crystal & symmetry & functional & remark & net magnetic moment μ [μB/atom] \\
\hline
Ag40GeSi7O32 & Cm & HSEsol & - & 0.0 \\
NaIrBi & P4/nmm & r2SCAN meta-GGA & - & 0.0 \\
Ho5S7 & C2/m & r2SCAN meta-GGA & 4f moments left out & 0.0 \\
Pb7HgTi8O24 & P4mm & B3LYP & - & 0.0 \\